Calculated properties

HfZr2Ni2 (space group P4/mbm) by DFT (r2SCAN) → E_form -0.32 eV atom⁻¹
MgNi28In8Ga3N8 (space group Pm) by revTPSS → E_form -0.12 eV atom⁻¹
TlBi2In3S9 (space group P21/m) by HSE06+D3 → E_form -0.54 eV atom⁻¹
NaNbN2 (space group Pna21) by DFT (r2SCAN) → E_form -1.00 eV atom⁻¹
LiCuHgHfO4 (space group P2/m) by hybrid DFT (HSE06) → E_form -1.90 eV atom⁻¹
Cu16InB15Se16S16 (space group P1) by r2SCANh → E_form -0.35 eV atom⁻¹
Si4O7S2 (space group C2) by DFT (r2SCAN) → E_form -2.47 eV atom⁻¹
CsNaHf2Ta32Bi4 (space group P4mm) by r2SCAN+rVV10 → E_form -0.02 eV atom⁻¹